Computed values

Crystal	Space group	Functional	Alloy formation enthalpy from the R3m parent compounds Cd2Hg3Se2Te3 and Cd2Hg3Se2S3 [meV per atom]
Cd4Hg6Se4TeS5	Pm	PBEsol	16.75